Computed values

| Compound | Symmetry | System | experiment | Functional | Result |
|---|---|---|---|---|---|
| orthorhombic Bi2ZnSrBa | Cmc21 | - | - | HSE06 | theoretical Eg (direct) 0.417 eV |
| fcc Rn | - | started as R-3m | - | DD-r²SCANH | theoretical Eg (direct) 8.282 eV |
| β-WO3 | Pbcn | -1% biaxial strain in the (001) plane | unstrained WO3 (P21/c): smallest direct gap 3.5 eV (direct optical gap, photoelectrochemical) | HSE06 | theoretical Eg (direct) 2.821 eV |
| Hg3Cd2S5 | R3m | on the lattice of Pb3Cd2S5 | - | HSE06 | theoretical Eg (direct) 0.675 eV |
| CTe2 | Pnma | - | - | MVS | theoretical Eg (direct) 1.345 eV |
| Li10SnP2S12 | P42mc | - | - | HSE12s | theoretical Eg (direct) 3.275 eV; directionally averaged hole effective mass (harmonic mean) 2.758 mₑ |
| orthorhombic HgZnCdMgS4 | Pmm2 | on the lattice of MgCdZnHgSe4 | - | DD-RSH-CAM | theoretical Eg (direct) 2.079 eV |
| rhombohedral Al3NO7 | R3m | - | - | GW (G₀W₀@HSE06) | theoretical Eg (direct) 6.578 eV |
| C4H10N2O4 | Pccn | +2% biaxial strain in the (010) plane | - | LDA | theoretical Eg (direct) 5.118 eV |
| rhombohedral Mg2Cd5Te7 | R3m | - | - | LDA | theoretical Eg (direct) 0.865 eV |
| C10H14O4Pt | P-1 | at 3 GPa | - | LDA | theoretical Eg (direct) 2.052 eV |
| tetragonal ScLiK2Br6 | I4/m | - | - | WC | theoretical Eg (direct) 3.123 eV |